| formula | space group | case | functional | remark | electron effective mass m* [m_0] |
|---|---|---|---|---|---|
| In₂PbMo₂O₈ (indium lead molybdenum oxide) | R3̄m | - | AM05 | doubtful | 1.81 |
| C₂₀H₁₆Cl₄Cu₄As₄ | P1̄ | - | HSE06+D3(BJ) | - | 3.70 |
| Cu₂HgTiS₄ (copper mercury titanium sulfide) | I4̄2m | +0.75% strain applied along the [100] axis | DFT-r2SCAN | - | 0.66 |
| CsO₂Cl | Cmcm | (100) biaxial strain, ε = -3% | DFT-r2SCAN | - | 0.77 |
| BaCa3O4 | Cmmm | - | r2SCAN+rVV10 | - | 0.57 |
| C₄S₆ | P2₁/c | (010) biaxial strain, ε∥ = -3%, ε⊥ = 0 | TASK | doubtful | 1.70 |
| InSbSSe₂ | P3m1 | -1% strain applied along the [112̄0] axis | rev-vdW-DF2 | - | 0.15 |
| Ga₅Al₃PSb₇ | Pmm2 | - | DFT-PBEsol | doubtful: the gap is so narrow that the bands may be inverted | 0.12 |